- gaseous RhCp(CO)(PMe3), name: carbonyl(cyclopentadienyl)(trimethylphosphine)rhodium: B2GP-PLYP-D3(BJ)//ωB97X-D3(BJ) (remark: not checked against measurements; the ion is at best metastable; a dipole-bound anion wouldn't show in this basis) adiabatic electron affinity -0.11 eV
- gaseous NbF4(C2H4), name: (ethylene)tetrafluoroniobium: ωB97M-V//ωB97X-D3(BJ) (remark: not checked against measurements) adiabatic electron affinity 2.45 eV
- gaseous AlHMeCl, name: chlorohydrido(methyl)aluminium: PBE0-D3(BJ)//ωB97X-D3(BJ) (remark: not checked against measurements) adiabatic electron affinity 0.54 eV, VDE of the anion 1.43 eV
- gaseous CF2CFOCF2CF2: ωB97M-V//ωB97X-D3(BJ) (remark: not checked against measurements) adiabatic electron affinity 2.10 eV
- gaseous SiF3(NEt2), name: (diethylamino)trifluorosilane: r2SCAN-D4//ωB97X-D3(BJ) (remark: not checked against measurements; the ion is at best metastable; a dipole-bound anion wouldn't show in this basis) adiabatic electron affinity -0.61 eV
- gaseous [LiH]2, name: lithium hydride dimer: CCSD(T)//ωB97X-D3(BJ) (remark: not checked against measurements; the ion is at best metastable) EA_ad (rearranged anion structure) 0.02 eV, vertical detachment energy of the rearranged anion 1.02 eV
- gaseous BCl3(PMe3), name: trichloro(trimethylphosphine)boron: ωB97M-V//ωB97X-D3(BJ) (remark: not checked against measurements; the ion is at best metastable; a dipole-bound anion wouldn't show in this basis) adiabatic electron affinity (optimised anion fragmented but still loosely held together) -0.58 eV
- gaseous SiBr(OMe)3, name: bromotrimethoxysilane: B2GP-PLYP-D3(BJ)//ωB97X-D3(BJ) (remark: not checked against measurements; the ion is at best metastable) adiabatic electron affinity -0.53 eV, VDE of the anion 1.89 eV
- gaseous SiF2I2, name: difluorodiiodosilane: ωB97M-V//ωB97X-D3(BJ) (remark: not checked against measurements) adiabatic electron affinity 1.36 eV, VDE of the anion 2.75 eV
- gaseous MoF3, name: molybdenum trifluoride: B2GP-PLYP-D3(BJ)//ωB97X-D3(BJ) (remark: not checked against measurements; a ground state's spin is unsure) adiabatic electron affinity 1.22 eV, VDE of the anion 2.28 eV
- gaseous HOSO3: ωB97M-V//ωB97X-D3(BJ) (remark: not checked against measurements) adiabatic electron affinity 4.74 eV
- gaseous RuCp(dmpd), name: (cyclopentadienyl)(2,4-dimethylpentadienyl)ruthenium: PBE0-D3(BJ)//ωB97X-D3(BJ) (remark: not checked against measurements; the ion is at best metastable) EA_ad (rearranged anion structure) -0.49 eV, vertical detachment energy of the rearranged anion 1.19 eV
- gaseous Y(EtCp)3, name: tris(ethylcyclopentadienyl)yttrium: ωB97M-V//ωB97X-D3(BJ) (remark: not checked against measurements; more diffuse functions might bind the anion more) adiabatic electron affinity 0.21 eV, VDE of the anion 0.16 eV
- gaseous Si3Cl8, name: octachlorotrisilane: PBE0-D3(BJ)//ωB97X-D3(BJ) (remark: this method's mean absolute error is over its lab check's limit) adiabatic electron affinity 1.68 eV
- gaseous Si(CH2SiMe3)F2, name: difluoro(trimethylsilylmethyl)silicon: ωB97M-V//ωB97X-D3(BJ) (remark: not checked against measurements) adiabatic electron affinity 1.83 eV
- gaseous (CH3)2CHNNNC(CH3)2: ωB97M-V//ωB97X-D3(BJ) (remark: not checked against measurements) adiabatic electron affinity 0.10 eV
- gaseous In(NHMe), name: (methylamido)indium: CCSD(T)//ωB97X-D3(BJ) (remark: not checked against measurements; more diffuse functions might bind the anion more) adiabatic electron affinity 0.10 eV, VDE of the anion 0.09 eV
- gaseous TiEtCl, name: chloro(ethyl)titanium: PBE0-D3(BJ)//ωB97X-D3(BJ) (remark: not checked against measurements; a ground state's spin is unsure) EA_ad (rearranged anion structure) 0.72 eV, vertical detachment energy of the rearranged anion 0.98 eV
- gaseous LaO, name: lanthanum monoxide: CCSD(T)//ωB97X-D3(BJ) (remark: not checked against measurements; the ion may have a lower form) adiabatic electron affinity 1.02 eV, VDE of the anion 1.10 eV
- gaseous WOCl, name: chlorooxotungsten: ωB97M-V//ωB97X-D3(BJ) (remark: not checked against measurements; a ground state's spin is unsure) adiabatic electron affinity 1.97 eV, VDE of the anion 2.11 eV
- gaseous Co(SiH3), name: (silyl)cobalt: PBE0-D3(BJ)//ωB97X-D3(BJ) (remark: not checked against measurements; the double hybrid and the other functionals disagree; a ground state's spin is unsure) adiabatic electron affinity 0.87 eV, VDE of the anion 1.05 eV
- gaseous TaCl3(NEtMe), name: trichloro(ethylmethylamido)tantalum: PBE0-D3(BJ)//ωB97X-D3(BJ) (remark: not checked against measurements; a ground state's spin is unsure) adiabatic electron affinity 0.98 eV, VDE of the anion 1.57 eV
- gaseous HfCl3(SMe2), name: trichloro(dimethyl sulfide)hafnium: ωB97M-V//ωB97X-D3(BJ) (remark: not checked against measurements; a ground state's spin is unsure) adiabatic electron affinity 0.73 eV
- gaseous TiCl(OMe)2, name: chlorodimethoxotitanium: B2GP-PLYP-D3(BJ)//ωB97X-D3(BJ) (remark: not checked against measurements; a ground state's spin is unsure) adiabatic electron affinity 0.46 eV, VDE of the anion 0.94 eV
- gaseous nBu, name: butyl radical: CCSD(T)//ωB97X-D3(BJ) (remark: the ion is at best metastable) adiabatic electron affinity 0.01 eV
- gaseous NiCl(OMe2), name: chloro(dimethyl ether)nickel: ωB97M-V//ωB97X-D3(BJ) (remark: not checked against measurements; a ground state's spin is unsure) adiabatic electron affinity (optimised anion fragmented but still loosely held together) 0.29 eV
- gaseous ZnCpMe, name: (cyclopentadienyl)(methyl)zinc: PBE0-D3(BJ)//ωB97X-D3(BJ) (remark: not checked against measurements; the ion is at best metastable) EA_ad (rearranged anion structure) -0.14 eV, vertical detachment energy of the rearranged anion 0.87 eV
- gaseous HN3, name: hydrazoic acid: ωB97M-V//ωB97X-D3(BJ) (remark: the ion is at best metastable) adiabatic electron affinity -0.06 eV
- gaseous CF3CF2CF2OCH2: ωB97M-V//ωB97X-D3(BJ) (remark: not checked against measurements) adiabatic electron affinity 1.13 eV
- gaseous AlF3(OMe2), name: (dimethyl ether)trifluoroaluminium: B2GP-PLYP-D3(BJ)//ωB97X-D3(BJ) (remark: not checked against measurements; the ion is at best metastable; a dipole-bound anion wouldn't show in this basis) adiabatic electron affinity (optimised anion fragmented but still loosely held together) -0.39 eV
- gaseous CF3OCF3, name: bis(trifluoromethyl) ether: r2SCAN-D4//ωB97X-D3(BJ) (remark: not checked against measurements) adiabatic electron affinity (optimised anion fragmented but still loosely held together) 0.47 eV, VDE (fragmented anion, loosely held together) 4.58 eV
- gaseous GeH3F, name: fluorogermane: r2SCAN-D4//ωB97X-D3(BJ) (remark: not checked against measurements; the ion is at best metastable) adiabatic electron affinity -0.26 eV, VDE of the anion 1.55 eV